DFT results

Task: estimate the r2SCAN ΔSCF on r2SCAN+rVV10 geometries result for a C atom (in CF2; bonded to 2 F, and to Ni of the surface) of reacted CF3 (split into CF2 (on Ni) and F (on Al)) on bare NiAl(110) (coverage 1.08 per nm²) (remark: its lab check passed, but had no case like this; other products may be lower).
Answer: carbon 1s electron binding energy below the Fermi level after calibration against a single experimental peak 287.25 eV

Task: estimate the PBEsol ΔSCF on r2SCAN+rVV10 geometries result for a C atom (in C2H5; bonded to 3 H and C) of reacted AlEt3 (split into C4H10Al (on O) and C2H5 (on Si)) on dried non-crystalline SiO2 with strained, surface-exposed Si and free OH at an areal density of 1.4 nm⁻² (coverage 0.69 × 10¹⁴ cm⁻²) (remark: its lab check passed, but had no case like this; one small patch, and a learned potential made the glass; the surface is metastable, as it has a lower form; other products may be lower).
Answer: BE(C 1s) relative to E_vac of the surface prior to adsorption (single-line experimental calibration) 290.59 eV

Task: estimate the HSE06 ΔSCF on r2SCAN+rVV10 geometries result for a C atom (bonded to 2 F and C; one of 2 alike) of gaseous tetrafluoroethylene (C2F4) (gas phase, single molecule).
Answer: C 1s core ionization energy (vacuum-level reference, calibrated using one measured peak) 296.51 eV and shift in C 1s core ionisation energy relative to carbon attached to 4 H in CH4 gas 5.67 eV

Task: estimate the r2SCAN ΔSCF on r2SCAN+rVV10 geometries result for a C atom (bonded to 3 H and Al; C-Al 1.98 Å) of intact adsorbed AlMe2Cl on hydroxylated monoclinic HfO2(-111), with 2.3 terminal OH and 2.3 bridging OH per nm² (coverage 0.76 per nm²) (remark: its lab check passed, but had no case like this).
Answer: BE(C 1s) relative to E_vac of the surface prior to adsorption (single-line experimental calibration) 288.33 eV

Task: estimate the PBEsol ΔSCF on r2SCAN+rVV10 geometries result for a C atom (in C2H2; bonded to H and C, and to Al of the surface) of reacted C2H2 (turned into C2H3O (with OH from the slab, on Al)) on amorphous Al2O3 with 7.2 OH per nm² (coverage 0.90 per nm²) (remark: one small patch, and a learned potential made the glass; the surface is metastable, as it has a lower form; other products may be lower).
Answer: BE(C 1s) relative to E_vac of the surface prior to adsorption (single-line experimental calibration) 288.20 eV

Task: estimate the HSE06 ΔSCF on r2SCAN+rVV10 geometries result for a C atom (bonded to 3 H and C) of gaseous butylphosphonic acid (BuPO3H2) (gas phase, single molecule).
Answer: C 1s core ionization energy (vacuum-level reference, calibrated using one measured peak) 290.64 eV and shift in C 1s core ionisation energy relative to carbon attached to 4 H in CH4 gas -0.20 eV

Q: What does RPBE ΔSCF on r2SCAN+rVV10 geometries give for a C atom (bonded to 2 H and 2 C; one of 2 alike) of intact adsorbed 3-hexyne on clean TiN(100) slab (coverage 0.86 × 10¹⁴ cm⁻²) (remark: its lab check passed, but had no case like this; a bond of the surface opens; the hole is probably overscreened in this small cell)?
A: The carbon 1s electron binding energy below the Fermi level after calibration against a single experimental peak is 285.64 eV.

Task: estimate the r2SCAN ΔSCF on r2SCAN+rVV10 geometries result for a C atom (bonded to 3 H and N; one of 6 alike) of intact adsorbed SiH(NMe2)3 on uncovered (0001) face of ruthenium (coverage 0.99 × 10¹⁴ cm⁻²) (remark: its lab check passed, but had no case like this; at best metastable, as a reacted form is lower).
Answer: carbon 1s electron binding energy below the Fermi level after calibration against a single experimental peak 285.87 eV

Task: estimate the PBEsol ΔSCF on r2SCAN+rVV10 geometries result for a C atom (in C5HF6O2, which has no bond to the surface; bonded to 3 F and C; one of 2 alike) of reacted hexafluoroacetylacetone (enol) (split into C5HF6O2 (with no bond to the surface) and H (on N)) on AlN(0001) with NH3 adsorbed on a quarter of the first-layer Al atoms and NH2 on all the others (coverage 1.00 × 10¹⁴ cm⁻²) (remark: its lab check passed, but had no case like this; the slab has an unscreened polarization field; the slab's own field lowers the top's lines by roughly 0.55 eV against the substrate's; other products may be lower).
Answer: BE(C 1s) relative to E_vac of the surface prior to adsorption (single-line experimental calibration) 295.68 eV

Task: estimate the PBEsol ΔSCF on r2SCAN+rVV10 geometries result for a C atom (in C4H10AlO; bonded to 3 H and Al) of reacted AlMe2(OiPr) (split into C4H10AlO (on Ni and Si) and CH3 (on Si)) on bare NiSi(010), in the setting Pnma, whose b is the shortest axis (coverage 0.44 per nm²) (remark: its lab check passed, but had no case like this; the thin slab distorts; the surface is metastable, as it has a lower form; other products may be lower).
Answer: carbon 1s electron binding energy below the Fermi level after calibration against a single experimental peak 283.43 eV

Q: What does RPBE ΔSCF on r2SCAN+rVV10 geometries give for a C atom (bonded to 2 H and 2 C) of intact adsorbed EtCOOH on clean RuAl(110) slab (coverage 1.00 × 10¹⁴ cm⁻²) (remark: its lab check passed, but had no case like this)?
A: The carbon 1s electron binding energy below the Fermi level after calibration against a single experimental peak is 285.11 eV.

Task: estimate the r2SCAN ΔSCF on r2SCAN+rVV10 geometries result for a C atom (bonded to 2 N, and to 3 W of the surface) of intact adsorbed 1,3-dimethylimidazol-2-ylidene on uncovered (110) face of tungsten (coverage 0.88 × 10¹⁴ cm⁻²) (remark: its lab check passed, but had no case like this).
Answer: carbon 1s electron binding energy below the Fermi level after calibration against a single experimental peak 284.91 eV

Task: estimate the HSE06 ΔSCF on r2SCAN+rVV10 geometries result for a C atom (bonded to O and 2 Co; one of 8 alike) of gaseous dicobalt octacarbonyl (Co2(CO)8) (gas phase, single molecule).
Answer: C 1s core ionization energy (vacuum-level reference, calibrated using one measured peak) 293.36 eV and shift in C 1s core ionisation energy relative to carbon attached to 4 H in CH4 gas 2.52 eV

Task: estimate the HSE06 ΔSCF on r2SCAN+rVV10 geometries result for a C atom (in CF2; bonded to 2 F, and to 2 Si of the surface) of reacted CF2 (inserted into a surface Si-Si bond) on Cl–Si(100)(2×1) with one Si–Cl bond per dimer atom (coverage 0.85 × 10¹⁴ cm⁻²) (remark: other products may be lower).
Answer: BE(C 1s) relative to E_vac of the surface prior to adsorption (single-line experimental calibration) 293.09 eV

Task: estimate the r2SCAN ΔSCF on r2SCAN+rVV10 geometries result for a C atom (bonded to 3 H and C; C-C 1.53 Å) of gaseous pentamethylcyclopentadiene (C5Me5H) (isolated molecule).
Answer: C 1s core ionization energy (vacuum-level reference, calibrated using one measured peak) 290.27 eV, shift in C 1s core ionisation energy relative to carbon attached to 4 H in CH4 gas -0.58 eV, initial-state contribution to the C 1s core-level shift relative to C bonded to 4 H in gas-phase CH4 0.31 eV and screening term in ΔEB(C 1s) relative to C bound to 4 H in CH4(g) -0.89 eV

Task: estimate the PBEsol ΔSCF on r2SCAN+rVV10 geometries result for a C atom (in CH3; bonded to 3 H, and to 3 Mo of the surface) of reacted HfCp2Me2 (split into C11H13Hf (on Mo) and CH3 (on Mo)) on uncovered (110) face of molybdenum (coverage 0.89 × 10¹⁴ cm⁻²) (remark: its lab check passed, but had no case like this; other products may be lower).
Answer: carbon 1s electron binding energy below the Fermi level after calibration against a single experimental peak 284.39 eV

Q: What does RPBE ΔSCF on r2SCAN+rVV10 geometries give for a C atom (bonded to 2 H and 2 C; one of 2 alike) of intact adsorbed (1,3-cyclohexadiene)(methylcyclopentadienyl)iridium on Ir(111)-(2×2) with 0.25 ML of O in fcc sites (coverage 0.98 × 10¹⁴ cm⁻²) (remark: its lab check passed, but had no case like this; the hole is probably overscreened in this small cell)?
A: The carbon 1s electron binding energy below the Fermi level after calibration against a single experimental peak is 284.54 eV.

Task: estimate the PBEsol ΔSCF on r2SCAN+rVV10 geometries result for a C atom (bonded to H, N and C, and to Si of the surface) of intact adsorbed pyrrole on pristine CoSi2(111) terminated by a complete Si–Co–Si triple layer (coverage 0.91 × 10¹⁴ cm⁻²) (remark: its lab check passed, but had no case like this).
Answer: carbon 1s electron binding energy below the Fermi level after calibration against a single experimental peak 285.48 eV

Task: estimate the r2SCAN ΔSCF on r2SCAN+rVV10 geometries result for a C atom (in C10H8Co; bonded to 2 C and Co, and to 2 Co of the surface; one of 2 alike) of reacted CoCp2 (split into C10H8Co (on Co) and 2 × H (on Co)) on uncovered (0001) face of cobalt (coverage 1.19 × 10¹⁴ cm⁻²) (remark: its lab check passed, but had no case like this; other products may be lower).
Answer: carbon 1s electron binding energy below the Fermi level after calibration against a single experimental peak 284.12 eV

Q: What does PBEsol ΔSCF on r2SCAN+rVV10 geometries give for a C atom (in C6H18HfN3; bonded to 3 H and N; one of 6 alike) of the adsorbed product of the step O-H* + Hf(NMe2)4 → O-Hf(NMe2)3* + HNMe2 on (010) β-Ga2O3 hydroxylated to 5.8 bridging and 5.8 terminal OH/nm² (coverage 0.73 × 10¹⁴ cm⁻²) (remark: its lab check passed, but had no case like this; the product may have lower forms)?
A: The BE(C 1s) relative to E_vac of the surface prior to adsorption (single-line experimental calibration) is 290.03 eV.

Q: What does HSE06 ΔSCF on r2SCAN+rVV10 geometries give for a C atom (bonded to 3 H and N; one of 2 alike) of intact adsorbed SiMe3(NMe2) on clean GaAs(110) slab (coverage 0.74 × 10¹⁴ cm⁻²) (remark: its lab check passed, but had no case like this)?
A: The BE(C 1s) relative to E_vac of the surface prior to adsorption (single-line experimental calibration) is 290.63 eV.

Q: What does PBEsol ΔSCF on r2SCAN+rVV10 geometries give for a C atom (in C3H9Si; bonded to 3 H and Si; one of 3 alike) of the adsorbed product of the step O-H* + SiMe3(NMe2) → O-SiMe3* + HNMe2 on hydroxylated anatase TiO2(001), with 4.7 terminal OH per nm² (coverage 0.78 per nm²) (remark: its lab check passed, but had no case like this; the real surface's full reconstruction is left out; the product may have lower forms)?
A: The BE(C 1s) relative to E_vac of the surface prior to adsorption (single-line experimental calibration) is 289.20 eV.

Task: estimate the PBEsol ΔSCF on r2SCAN+rVV10 geometries result for a C atom (in C6H15InN; bonded to 3 H and In) of reacted (3-dimethylaminopropyl)dimethylindium (split into C6H15InN (on O) and CH3 (on In)) on bare amorphous InGaZnO4 (coverage 0.86 per nm²) (remark: its lab check passed, but had no case like this; one small patch, and a learned potential made the glass; other products may be lower).
Answer: BE(C 1s) relative to E_vac of the surface prior to adsorption (single-line experimental calibration) 289.62 eV

Q: What does RPBE ΔSCF on r2SCAN+rVV10 geometries give for a C atom (bonded to 2 H, O and C; one of 3 alike) of gaseous triethoxoantimony (Sb(OEt)3) (isolated molecule) (remark: its lab check passed, but lacked some of these elements)?
A: The C 1s core ionization energy (vacuum-level reference, calibrated using one measured peak) is 291.65 eV and the shift in C 1s core ionisation energy relative to carbon attached to 4 H in CH4 gas is 0.81 eV.

Q: What does HSE06 ΔSCF on r2SCAN+rVV10 geometries give for a C atom (bonded to 3 H and C; one of 6 alike) of gaseous triisopropoxoaluminium (Al(OiPr)3) (isolated molecule) (remark: its lab check passed, but lacked some of these elements)?
A: The C 1s core ionization energy (vacuum-level reference, calibrated using one measured peak) is 290.29 eV and the shift in C 1s core ionisation energy relative to carbon attached to 4 H in CH4 gas is -0.55 eV.

Task: estimate the HSE06 ΔSCF on r2SCAN+rVV10 geometries result for a C atom (bonded to 3 C and Ru; C-C 1.43 to 1.50 Å, C-Ru 2.15 Å; one of 2 alike) of gaseous (2,4-dimethylpentadienyl)(ethylcyclopentadienyl)ruthenium (Ru(EtCp)(dmpd)) (gas phase, single molecule) (remark: its lab check passed, but lacked some of these elements).
Answer: C 1s core ionization energy (vacuum-level reference, calibrated using one measured peak) 290.31 eV and shift in C 1s core ionisation energy relative to carbon attached to 4 H in CH4 gas -0.53 eV

Q: What does PBEsol ΔSCF on r2SCAN+rVV10 geometries give for a C atom (bonded to 3 H and Si; one of 3 alike) of gaseous chlorotrimethylsilane (SiMe3Cl) (isolated molecule)?
A: The C 1s core ionization energy (vacuum-level reference, calibrated using one measured peak) is 290.20 eV and the shift in C 1s core ionisation energy relative to carbon attached to 4 H in CH4 gas is -0.64 eV.

Q: What does RPBE ΔSCF on r2SCAN+rVV10 geometries give for a C atom (in C2H6N; bonded to 3 H and N; one of 2 alike) of reacted Ta(NMe2)5 (split into C8H24N4Ta (on Si and Ti) and C2H6N (on Ti)) on clean (001) face of TiSi2 in the C54 structure (coverage 0.64 × 10¹⁴ cm⁻²) (remark: its lab check passed, but had no case like this; the thin slab distorts; the surface is metastable, as it has a lower form; other products may be lower)?
A: The carbon 1s electron binding energy below the Fermi level after calibration against a single experimental peak is 285.45 eV.

Q: What does r2SCAN ΔSCF on r2SCAN+rVV10 geometries give for a C atom (bonded to 3 H and Si; one of 3 alike) of gaseous (diethylamino)trimethylsilane (SiMe3(NEt2)) (gas phase, single molecule)?
A: The C 1s core ionization energy (vacuum-level reference, calibrated using one measured peak) is 289.56 eV, the shift in C 1s core ionisation energy relative to carbon attached to 4 H in CH4 gas is -1.28 eV, the initial-state contribution to the C 1s core-level shift relative to C bonded to 4 H in gas-phase CH4 is -0.32 eV and the screening term in ΔEB(C 1s) relative to C bound to 4 H in CH4(g) is -0.96 eV.

Task: estimate the PBEsol ΔSCF on r2SCAN+rVV10 geometries result for a C atom (in C4MoO4; bonded to O and Mo; one of 2 alike) of reacted Mo(CO)6 (split into C4MoO4 (on Rh) and 2 × CO (on Rh)) on uncovered (111) face of rhodium (coverage 1.01 × 10¹⁴ cm⁻²) (remark: its lab check passed, but had no case like this; other products may be lower).
Answer: carbon 1s electron binding energy below the Fermi level after calibration against a single experimental peak 285.17 eV

Q: What does HSE06 ΔSCF on r2SCAN+rVV10 geometries give for a surface C atom (bonded to 4 Si; 1.5 Å below the surface's top heavy atom; one of 8 alike) of bare 4H-SiC(11-20)?
A: The C 1s core ionization energy (vacuum-level reference, calibrated using one measured peak) is 288.07 eV and the carbon 1s core-electron binding energy shift (ΔCEBE) from the same level in the substrate is 0.17 eV.

Task: estimate the HSE06 ΔSCF on r2SCAN+rVV10 geometries result for a C atom (in CH3AlCl; bonded to 3 H and Al) of the adsorbed product of the step N-H* + AlMe2Cl → N-AlMeCl* + CH4 on NH2/NH-terminated β-Si3N4(0001) with 6.0 NH2 nm⁻² and 6.0 NH nm⁻² (coverage 0.67 × 10¹⁴ cm⁻²) (remark: its lab check passed, but had no case like this; the product may have lower forms).
Answer: BE(C 1s) relative to E_vac of the surface prior to adsorption (single-line experimental calibration) 287.36 eV